Computed values

Task: estimate the ωB97M-V//r²SCAN+rVV10 result for InMe3 adsorbed on bare GaAs(110) (coverage 0.74 per nm², reacted: split into InC2H6 (on As) and CH3 (on Ga), 1 In-C bond opened) (remark: the same calculation in r2SCAN+rVV10 missed its lab check; other products may be lower).
Answer: reactive chemisorption energy, gas-phase reference (negative = exothermic) -1.85 eV

Q: What does rev-vdW-DF2//r²SCAN+rVV10 give for Ti(NMe2)4 adsorbed on Si(100)-(2×1), with one F on each dimer atom (coverage 0.85 per nm², reacted: split into TiC6H18N3F (with F from the surface, unbound) and C2H6N (on Si), 1 Ti-N bond opened) (remark: not checked against measurements; other products may be lower)?
A: The reactive chemisorption energy, gas-phase reference (negative = exothermic) is -1.60 eV.

Q: What does r²SCAN+rVV10 give for BuSH adsorbed on bare Rh(111) (coverage 1.01 per nm², reacted: split into C4H9S (on Rh) and H (on Rh), 1 S-H bond opened) (remark: this method missed its lab check; other products may be lower)?
A: The reactive chemisorption energy, gas-phase reference (negative = exothermic) is -3.15 eV.

Task: estimate the r²SCAN+rVV10 result for ZrCp(NMe2)3 adsorbed on bare Ir(111) (coverage 0.98 per nm², reacted: split into ZrC9H17N2 (on Ir) and C2H6N (on Ir), 1 Zr-N bond opened) (remark: this method missed its lab check; other products may be lower).
Answer: reactive chemisorption energy, gas-phase reference (negative = exothermic) -3.62 eV

Task: estimate the HSE06-D3//r²SCAN+rVV10 result for HCl adsorbed on bare bixbyite-structured Y2O3(111) (coverage 0.52 per nm², reacted: split into Cl (on Y) and H (on O), 1 Cl-H bond opened) (remark: not checked against measurements; other products may be lower).
Answer: reactive chemisorption energy, gas-phase reference (negative = exothermic) -3.57 eV

Q: What does RPBE-D3//r²SCAN+rVV10 give for ZnEt2 adsorbed on bare β-Ga2O3(010) (coverage 0.73 per nm², reacted: split into ZnC2H5 (on Ga and O) and C2H5 (on Ga), 1 Zn-C bond opened) (remark: not checked against measurements; the surface is metastable, as it has a lower form; other products may be lower)?
A: The reactive chemisorption energy, gas-phase reference (negative = exothermic) is -2.53 eV.

Q: What does r²SCAN+rVV10 give for iPrOH adsorbed on bare θ-TaN(0001), ending in Ta (coverage 1.12 per nm², reacted: split into C3H7O (on Ta) and H (on Ta), 1 O-H bond opened) (remark: this method missed its lab check; the surface is metastable, as it has a lower form; other products may be lower)?
A: The reactive chemisorption energy, gas-phase reference (negative = exothermic) is -4.67 eV.

Task: estimate the RPBE result for Cl2 on the bare TiN(100) surface (coverage 0.86 per nm², reacted: split into 2 × Cl (on Ti), 1 Cl-Cl bond opened) (remark: the same calculation in r2SCAN+rVV10 missed its lab check).
Answer: reactive chemisorption energy, gas-phase reference (negative = exothermic) -4.43 eV

Task: estimate the rev-vdW-DF2//r²SCAN+rVV10 result for acetylacetone (enol) adsorbed on bare rutile TiO2(110) (coverage 0.87 per nm², reacted: split into C5H7O2 (on Ti) and H (on O), 1 O-H bond opened) (remark: depends on the slab's thickness; other products may be lower).
Answer: reactive chemisorption energy, gas-phase reference (negative = exothermic) -1.89 eV

Task: estimate the RPBE-D3//r²SCAN+rVV10 result for adsorbed HF on hydroxylated bixbyite-type In2O3(111), 3.4 bridging OH/nm² (coverage 0.56 per nm², reacted: split into F (on In) and H (on O), 1 F-H bond opened) (remark: not checked against measurements; other products may be lower).
Answer: reactive chemisorption energy, gas-phase reference (negative = exothermic) -1.13 eV

Q: What does r²SCAN+rVV10 give for N(ads) on H-precovered Ru(0001) (fcc-site H, θ_H = 1 ML) (coverage 0.99 per nm², reacted: NH (with H from the surface, on Ru)) (remark: not checked against measurements; other products may be lower)?
A: The reactive chemisorption energy, gas-phase reference (negative = exothermic) is -5.39 eV.

Task: estimate the HSE06-D3//r²SCAN+rVV10 result for β-Si3N4(0001) with 6.0 F and 6.0 NH per nm² and adsorbed XeF2 (coverage 0.67 per nm², reacted: split into Xe (unbound) and 2 × F (on Si), 2 Xe-F bonds opened) (remark: not checked against measurements; other products may be lower).
Answer: reactive chemisorption energy, gas-phase reference (negative = exothermic) -0.43 eV

Q: What does rev-vdW-DF2//r²SCAN+rVV10 give for SiCl4 adsorbed on hydroxylated monoclinic HfO2(-111), with 2.3 terminal OH, 2.3 bridging OH and 2.3 H2O per nm² (coverage 0.76 per nm², reacted: split into SiCl3 (on Hf and O) and Cl (unbound), 1 Si-Cl bond opened) (remark: not checked against measurements; other products may be lower)?
A: The reactive chemisorption energy, gas-phase reference (negative = exothermic) is -2.15 eV.

Q: What does ωB97M-V//r²SCAN+rVV10 give for CF3COOH adsorbed on amorphous SiO2 with 2.1 OSiMe3 and 2.1 OH per nm² (coverage 0.69 per nm², reacted: C3H4O2F3 (with CH3 from the surface, on Si)) (remark: not checked against measurements; one small patch, and a learned potential made the glass; the surface is metastable, as it has a lower form; other products may be lower)?
A: The reactive chemisorption energy, gas-phase reference (negative = exothermic) is -1.78 eV.

Task: estimate the r²SCAN+rVV10 result for SiCl4 adsorbed on GaN(0001), with H on three in four of the top Ga atoms (coverage 0.95 per nm², reacted: split into SiH2Cl2 (with H2 from the surface, on Ga) and 2 × Cl (on Ga), 2 Si-Cl bonds opened) (remark: not checked against measurements; the slab has an unscreened polarization field; other products may be lower).
Answer: reactive chemisorption energy, gas-phase reference (negative = exothermic) -1.54 eV

Task: estimate the rev-vdW-DF2 result for CF2 adsorbed on bare CoSi2(111), ending in a Si-Co-Si trilayer (coverage 0.91 per nm², reacted: split into CF (on Co and Si) and F (on Si), 1 C-F bond opened) (remark: not checked against measurements; other products may be lower).
Answer: reactive chemisorption energy, gas-phase reference (negative = exothermic) -3.26 eV